DFT results

[PET-OMAD-S (machine-learned potential)] monoclinic Hf1 Pt2 Se8 Sn1 (space group C2/m, No. 12), point defect Vac_Se⁰ (site 1 of 4), 24 atoms per supercell, pure elements as reference (remark: doubtful: it includes the strain energy of another functional's geometry): formation enthalpy = 2.07 eV
[r2SCAN] orthorhombic perovskite scandium chromite, point defect Vac_Sc⁰, 40 atoms per supercell, pure elements as reference (remark: not the ground state; doubtful): formation enthalpy = 9.32 eV
[LDA] rhombohedral Ca3 Ga1 Ir2 (space group R-3c, No. 167), point defect Ir_i⁰, 24 atoms per supercell, pure elements as reference (remark: doubtful: it includes the strain energy of another functional's geometry): formation enthalpy = -0.25 eV
[r2SCAN] tetragonal B1 P1 Se4 (space group I-4, No. 82), point defect Vac_P⁰, 30 atoms per supercell, pure elements as reference: formation enthalpy = 2.86 eV
[PBEsol] trigonal Ir1 Y1 Zr1 (space group P31m, No. 157), point defect Ir_i⁰, 27 atoms per supercell, pure elements as reference: formation enthalpy = 1.13 eV
[HSE06] hexagonal Mg3 Pd1 (space group P63cm, No. 185), point defect Pd_Mg⁰ (site 4 of 4), 24-atom simulation cell, Pd-rich chemical potentials (remark: doubtful: it includes the strain energy of another functional's geometry): formation enthalpy = -1.53 eV
[r2SCAN] ScCu9In2 (space group C2/m), neutral Cu vacancy (site 1 of 3), 36-atom cell, from the pure elements: formation enthalpy = 0.43 eV
[MACE-MPA-0 (machine-learned potential)] hexagonal C2 Ga1 In1 Nb4 (space group P-6m2, No. 187), point defect Nb_i⁰, 32 atoms per supercell, pure elements as reference: formation enthalpy = 1.23 eV
[SevenNet-l3i5 (machine-learned potential)] monoclinic K1 Li1 Mg1 O2 (space group C2/m, No. 12), point defect Vac_Mg⁰, 30 atoms per supercell, pure elements as reference: formation enthalpy = 6.57 eV
[PBEsol] Fr2AgF6 (space group Fm-3m), neutral Fr vacancy, 36-atom cell, from the pure elements: formation enthalpy = 5.26 eV
[SevenNet-l3i5 (machine-learned potential)] rhombohedral La2 O6 Pd1 Zn1 (space group R-3, No. 148), point defect Vac_La⁰, 30 atoms per supercell, pure elements as reference: formation enthalpy = 10.57 eV
[optPBE-vdW] rhombohedral Ag4 Al1 Mg3 (space group R-3m, No. 166), point defect Vac_Ag⁰ (next to 6 Ag, 1 Al and 7 Mg), 32 atoms per supercell, pure elements as reference (remark: doubtful: it includes the strain energy of another functional's geometry): formation enthalpy = 0.60 eV
[r2SCAN] rhombohedral La4 O9 Sr3 (space group R3, No. 146), point defect Sr_La⁰ (site 2 of 4), 32 atoms per supercell, pure elements as reference: formation enthalpy = 3.86 eV
[PET-OMat-S (machine-learned potential)] monoclinic Cd2 Hg2 S3 Te1 (space group Pm, No. 6), point defect Hg_Te⁰, 32 atoms per supercell, pure elements as reference: formation enthalpy = 1.09 eV
[PBEsol] tetragonal Cu2 Pd1 Y3 (space group P4/mmm, No. 123), point defect Vac_Cu⁰, 24 atoms per supercell, pure elements as reference: formation enthalpy = 1.01 eV
[HSE06] cubic Br3 Ca3 Sb1 (space group Pm-3m, No. 221), point defect Br_Sb⁰, 28 atoms per supercell, pure elements as reference (remark: doubtful: it includes the strain energy of another functional's geometry): formation enthalpy = 1.79 eV
[LDA] Sc2RhZn (space group Fm-3m), neutral Rh vacancy, 32-atom cell, from the pure elements: formation enthalpy = 2.61 eV
[r2SCAN] monoclinic Mg2 Sc1 Zn9 (space group C2/m, No. 12), point defect B_i⁰, 36 atoms per supercell, pure elements as reference: formation enthalpy = 2.30 eV
[PBEsol] W2Al5 (space group P4/mbm), neutral W vacancy, 42-atom cell, W-rich: formation enthalpy = 1.21 eV
[HSE06] trigonal Al1 Ga2 N3 (space group P31m, No. 157), point defect Vac_Ga⁰ (site 2 of 2), 36 atoms per supercell, pure elements as reference (remark: doubtful: it includes the strain energy of another functional's geometry): formation enthalpy = 7.80 eV
[PBEsol] monoclinic O12 Ta1 Ti5 (space group C2/m, No. 12), point defect Vac_Ti⁰ (site 1 of 3), 36 atoms per supercell, pure elements as reference: formation enthalpy = 9.80 eV
[PBEsol] Y8PSe4S3 (space group R-3m), neutral Se interstitial, 32-atom cell, from the pure elements: formation enthalpy = 2.87 eV
[HSE06] Ba2SrIn (space group P4mm), neutral C interstitial, 32-atom cell, from the pure elements (remark: doubtful: it includes the strain energy of another functional's geometry): formation enthalpy = 1.15 eV
[LDA] hexagonal Pd6 Sb2 Sn1 (space group P-62m, No. 189), point defect Sb_Pd⁰ (12-fold site), 27 atoms per supercell, pure elements as reference (remark: doubtful: it includes the strain energy of another functional's geometry): formation enthalpy = 2.08 eV
[OFR2] orthorhombic Al3 Ir2 La1 (space group Cmcm, No. 63), point defect Al_La⁰, 24 atoms per supercell, pure elements as reference (remark: doubtful: it includes the strain energy of another functional's geometry): formation enthalpy = 2.87 eV
[HSE06] tetragonal Nb1 Ru6 Ta2 Ti3 (space group I4mm, No. 107), point defect Vac_Ru⁰ (site 1 of 3), 24 atoms per supercell, pure elements as reference (remark: doubtful: it includes the strain energy of another functional's geometry): formation enthalpy = 2.01 eV
[r2SCAN] rhombohedral Ba4 S1 Se3 (space group R-3m, No. 166), point defect Se_S⁰, 32 atoms per supercell, pure elements as reference: formation enthalpy = 0.12 eV
[N12] orthorhombic Cs2 Pd1 Se1 Te1 (space group Imm2, No. 44), point defect Cs_i⁰, 35 atoms per supercell, pure elements as reference (remark: doubtful: it includes the strain energy of another functional's geometry): formation enthalpy = 1.39 eV
[r²SCAN-L] orthorhombic C2 Ge5 Si9 (space group Pmm2, No. 25), point defect Cu_i⁰, 32 atoms per supercell, pure elements as reference (remark: doubtful: it includes the strain energy of another functional's geometry): formation enthalpy = 1.91 eV
[LAK] cubic As6 Mg4 Rh7 (space group Im-3m, No. 229), point defect Vac_Rh⁰ (4-fold site), 34 atoms per supercell, pure elements as reference (remark: doubtful: it includes the strain energy of another functional's geometry): formation enthalpy = 1.28 eV
[PET-OMat-S (machine-learned potential)] tetragonal Mo3 Ta1 (space group P4/mmm, No. 123), point defect Vac_Mo⁰ (site 4 of 4), 32-atom simulation cell, Ta-rich chemical potentials: formation enthalpy = 3.17 eV
[HSE06] WZn6 (space group Fm-3m), neutral Zn-on-W antisite, 28-atom cell, Zn-rich (remark: doubtful: it includes the strain energy of another functional's geometry): formation enthalpy = 1.54 eV